Computed values

Formula	Symmetry	Functional	Result
Zr4InAlC2	P-6m2	r2SCAN meta-GGA	elastic constant (C11) 270 GPa; elastic constant (C12) 65.8 GPa; elastic constant (C13) 63.9 GPa; elastic constant (C33) 237 GPa; elastic constant (C44) 86.1 GPa
tetragonal perovskite SrZrO₃	-	r2SCAN meta-GGA	mean electron mass 0.70 m_e
rhombohedral Pd₄ZnAl₃	R-3m	r2SCAN meta-GGA	resistivity times mean free path along worst axis 10.0 ×10⁻¹⁶ Ω m²
tetragonal La₅GaSe₄	I4/m	r²SCAN+rVV10	elastic constant (C11) 148 GPa; elastic constant (C12) 36.9 GPa; elastic constant (C13) 19.0 GPa; elastic constant (C33) 169 GPa; elastic constant (C44) 22.6 GPa; elastic constant (C66) 40.4 GPa